Computed values

Task: estimate the MACE-MPA-0 (machine-learned potential) result for InGaAlAs3 (#20) (remark: without LO-TO splitting).
Answer: highest-frequency Γ mode without LO–TO splitting 324 cm-1

Task: estimate the PBEsol result for Rb2CdHgSb2 (#187).
Answer: frequency of the lowest Γ-point optical mode (negative values denote imaginary frequencies) 24.08 cm-1

Task: estimate the HSE06 result for Mg2SnGeAsP3 (#1).
Answer: theoretical bandgap 2.11 eV

Q: What does AM05 give for KMg4P3 (#123)?
A: The bulk elastic modulus is 29 GPa.

Q: What does PET-OMat-S (machine-learned potential) give for cubic manganese hexafluorozirconate (-1% biaxial strain in the (001) plane) (remark: without LO-TO splitting)?
A: The highest-frequency Γ mode without LO–TO splitting is 635 cm-1.

Q: What does PET-OMAD-S (machine-learned potential) give for B1 indium mononitride (+1% uniaxial strain along [111], other dimensions held)?
A: The E_strain is 1.280 meV atom⁻¹ and the uniaxial normal stress (compression negative) is 3.226 GPa.

Q: What does HSEsol+SOC give for Ta2Ga (#194)?
A: The theoretical bandgap is 0.00 eV.

Q: What does r²SCANh give for LiCl (P63mc)?
A: The theoretical minimum direct energy gap is 7.398 eV.
Measurements on LiCl (NaCl structure, Fm-3m) find a band gap of 9.3 eV.

Q: What does PBEsol give for Cd7Se3Te4 (#160)?
A: The volume is 31.5 Å³/atom.

Q: What does MACE-MPA-0 (machine-learned potential) give for BaNi2Si2N (I4/mmm)?
A: The bulk elastic modulus is 96 GPa.

Task: estimate the LDA+U result for manganese gallium oxide (MnGa2O4) (#164) (remark: not the ground state).
Answer: net magnetic moment μ 0.70 μB per atom

Task: estimate the PBEsol result for Ti2Ir3RhSn2 (C222).
Answer: DOS near EF (about ±0.4 eV) 0.502 states/eV per atom, G_Hill 93.49 GPa, E_Hill 247.2 GPa, max. Γ phonon freq. (computed cell) 302.8 cm-1, E_mix (ref. TiRh2Sn and TiIr2Sn, both I4/mmm) -4.262 meV atom⁻¹ and ν_VRH 0.322